Crystal; Theory; Remark; Result
Be/BeTe(110) stack; r²SCAN with HSE06 band edges; "this method failed a lab check: a barrier's change between two contacts on one III–V crystal; this method failed a lab check: a barrier's change between two nitrides or other such compounds on Si or Ge"; "n-SBH 1.13 eV; p-SBH 1.28 eV"
TbHg(110) [Pm-3m]/BeP2(110) [C2/c] interface; r²SCAN+rVV10 with HSE06 band edges; "this method failed a lab check: a barrier's change between two metals on one substrate; 4f levels left out"; "n-SBH 0.652 eV; p-SBH 0.897 eV"
monolayer WSe2 on Ti3C2Cl2; r²SCAN+rVV10 with HSE06 band edges; this method failed a lab check: a barrier's change between two contacts, against spectra; "n-SBH 1.11 eV; p-SBH 0.638 eV"
TiN(100) [Fm-3m]/NdCuS2(110) [P21/c] interface; r²SCAN+rVV10 with HSE06 band edges; "this method failed a lab check: a barrier's change between two metals on one substrate; 4f levels left out"; "n-SBH 0.319 eV; p-SBH 1.75 eV"
YOF(0001) (rhombohedral oxyfluoride type) with a TiN(001) overlayer; r²SCAN+rVV10 with HSE06 band edges; -; n-SBH 1.61 eV
PrCd(110) [Pm-3m]/SiC2N4(110) [Pn-3m] interface, fit 2; r²SCAN+rVV10 with HSE06 band edges; "this method failed a lab check: a barrier's change between two metals on one substrate; 4f levels left out"; "n-SBH 2.34 eV; p-SBH 3.23 eV"
TiAl(001) [P4/mmm]/GaN(100) [F-43m] interface; r²SCAN+rVV10 with HSE06 band edges; this method failed a lab check: a barrier's change between two metals on one substrate; "n-SBH 1.01 eV; p-SBH 1.99 eV"
Pm-3m MgAg(100) on Fdd2 Sr3As4(110); r²SCAN+rVV10 with HSE06 band edges; this method failed a lab check: a barrier's change between two metals on one substrate; "n-SBH 0.414 eV; p-SBH 0.716 eV"
Ti(0001) [P63/mmc]/C(111) [Fd-3m] interface; r²SCAN+rVV10 with HSE06 band edges; this method failed a lab check: a barrier's change between two metals on one substrate; "n-SBH 4.20 eV; p-SBH 1.10 eV"
Al(100) [Fm-3m]/LaLuO3(100) [Pnma] interface; r²SCAN+rVV10 with HSE06 band edges; this method failed a lab check: a barrier's change between two metals on one substrate; "n-SBH 2.71 eV; p-SBH 3.85 eV"
PdHg(101) [P4/mmm]/HfO2(010) [Pbca] interface; r²SCAN+rVV10 with HSE06 band edges; this method failed a lab check: a barrier's change between two metals on one substrate; "n-SBH 1.94 eV; p-SBH 4.07 eV"
Ag(111) [Fm-3m]/CaNb2O4(010) [Pbcm] interface; r²SCAN+rVV10 with HSE06 band edges; this method failed a lab check: a barrier's change between two metals on one substrate; "n-SBH 2.04 eV; p-SBH 0.0558 eV"
Ti2InN(0001) [P63/mmc]/AgInSe2(103) [I-42d] interface; r²SCAN+rVV10 with HSE06 band edges; this method failed a lab check: a barrier's change between two metals on one substrate; "n-SBH -0.135 eV; p-SBH 1.02 eV"
Ag(111) [Fm-3m]/SrN2O6(111) [Pa-3] interface; r²SCAN+rVV10 with HSE06 band edges; this method failed a lab check: a barrier's change between two metals on one substrate; "n-SBH 0.686 eV; p-SBH 5.10 eV"
ScB12(111) [Fm-3m]/GeS(100) [Pnma] interface, fit 2; r²SCAN+rVV10 with HSE06 band edges; this method failed a lab check: a barrier's change between two metals on one substrate; "n-SBH 0.237 eV; p-SBH 1.45 eV"
YTaO4(010) (M′-fergusonite type) with an Ag(001) overlayer; r²SCAN+rVV10 with HSE06 band edges; -; n-SBH 0.974 eV
Ca-terminated CaZrO3(010) (orthorhombic perovskite type) with a Ni(001) overlayer; r²SCAN+rVV10 with HSE06 band edges; -; n-SBH 2.24 eV
Fm-3m Al(110) on Pnma Ca2Sn(001), fit 3; r²SCAN+rVV10 with HSE06 band edges; this method failed a lab check: a barrier's change between two metals on one substrate; "n-SBH 0.363 eV; p-SBH 0.0163 eV"
ZrN(100) [Fm-3m]/Sr4As2O(001) [I4/mmm] interface; r²SCAN+rVV10 with HSE06 band edges; this method failed a lab check: a barrier's change between two metals on one substrate; "n-SBH -0.0559 eV; p-SBH 1.80 eV"
Ni2Ge(001) [Pnma]/BP(110) [F-43m] interface; r²SCAN+rVV10 with HSE06 band edges; this method failed a lab check: a barrier's change between two metals on one substrate; "n-SBH 1.27 eV; p-SBH 0.685 eV"
YPd3(110) [Pm-3m]/Mg2Ge(110) [Fm-3m] interface, fit 3; r²SCAN+rVV10 with HSE06 band edges; this method failed a lab check: a barrier's change between two metals on one substrate; "n-SBH 0.253 eV; p-SBH 0.168 eV"
Sn/BP(110) stack; r²SCAN with HSE06 band edges; "this method failed a lab check: a barrier's change between two contacts on one III–V crystal; this method failed a lab check: a barrier's change between two nitrides or other such compounds on Si or Ge"; "n-SBH 1.50 eV; p-SBH 0.443 eV"
LaSi2/GaSb(110) stack; r²SCAN with HSE06 band edges; "this method failed a lab check: a barrier's change between two contacts on one III–V crystal; this method failed a lab check: a barrier's change between two nitrides or other such compounds on Si or Ge"; "n-SBH 0.317 eV; p-SBH 0.220 eV"
YMg(110) [Pm-3m]/BN(110) [F-43m] interface; r²SCAN+rVV10 with HSE06 band edges; this method failed a lab check: a barrier's change between two metals on one substrate; "n-SBH 2.48 eV; p-SBH 3.31 eV"